Simulation summary

r2SCAN molecular dynamics gives one impact of a neutral 5 eV H atom on amorphous Si<sub>3</sub>N<sub>4</sub> with NH<sub>2</sub> and NH (rearranged configuration) (incidence along the surface normal, impact parameter 1.12 Å with respect to N at 4.2 Å depth and 0.41 Å with respect to Si at 5.2 Å depth, surface temperature 0 K, depth counted downward from the top host atom) (remark: the total energy wasn't well conserved; one trajectory, not a mean; a learned potential made the glass) a potential energy change at 55.4 fs of 0.35 eV and a potential energy change at 96.7 fs of 0.35 eV.